First-principles data

* Remeika phase Sn13Rh4La3: DFT (r2SCAN) dNN(Rh–Sn) 2.68 Å, NN Sn–Sn separation 3.01 Å, dNN(La–Sn) 3.44 Å
* TiNbFe4 (space group F-43m): DFT (r2SCAN) absorptive part of the interband relative permittivity at 0.5 eV 56, absorptive part of the interband relative permittivity at 0.75 eV 41, absorptive part of the interband relative permittivity at 1 eV 40, absorptive part of the interband relative permittivity at 1.25 eV 38, absorptive part of the interband relative permittivity at 1.5 eV 35, absorptive part of the interband relative permittivity at 2 eV 29
* YPdSi2 (space group Pnma): DFT (r2SCAN) density of electronic states at εF 0.30 per eV per atom
* tetragonal Pd15TaMg4 (space group P4/mmm): DFT (r2SCAN) free-carrier plasma frequency 3.69 eV, rms electron group velocity at EF 3.40 ×10⁵ m/s, interconnect figure of merit ρλ 15.0 ×10⁻¹⁶ Ω m², ωp,min 2.81 eV, largest principal plasma frequency 4.06 eV, resistivity scaling figure of merit ρλ for the best axis 12.9 ×10⁻¹⁶ Ω m²
* rhombohedral Ga4Ir2CoY (space group R-3m): DFT (r2SCAN) density of electronic states at εF 0.41 per eV per atom
* orthorhombic AuMnRbS2 (space group Cmme): r2SCAN+rVV10 4p-projected electron count per Rb site in the occupied bands 6.0, band center ε_4p − E_VBM of occupied Rb states -11.31 eV, 3d-projected electron count per Mn site in the occupied bands 5.4, band center ε_3d − E_VBM of occupied Mn states -2.63 eV, 5d-projected electron count per Au site in the occupied bands 9.6, band center ε_5d − E_VBM of occupied Au states -3.76 eV
* CeY2NpO8 (space group Pmmm): r2SCAN+U magnetization 0.076 T
* jadarite (LiNaHSiB3O8): DFT (r2SCAN) convex hull distance ΔE_hull 0.0 meV/atom, atomization energy per atom 5.91 eV/atom, ρ 2.47 g/cm^3